Computed values

| Compound | Functional | Lowest optical phonon at the zone centre (negative if imaginary) [cm⁻¹] | Mean lattice thermal conductivity at 300 K [W/(m K)] | Mean lattice thermal conductivity at 300 K with a single isotope of each element [W/(m K)] | lab value |
|---|---|---|---|---|---|
| thorianite (thorium dioxide) | PBEsol | 282.9 | 17.58 | 17.59 | thermal conductivity 13 W/(m K) (300 K) |